First-principles data

Compound & System & Theory & Remark & ΔBE(Zr 3d5/2) vs. the substrate peak [eV] \\
\hline
bare monoclinic ZrO2(-111) & surface Zr atom (bonded to 6 O, and to F of the adsorbate; 1.2 Å below the adsorbate-free surface's top heavy atom) beside reacted F2 (split into 2 × F (on Zr)), coverage 0.75 per nm² & HSE06 ΔSCF on r2SCAN+rVV10 geometries & its lab check passed, but had no case like this; other products may be lower; less sure for a transition metal in a compound & 0.40 \\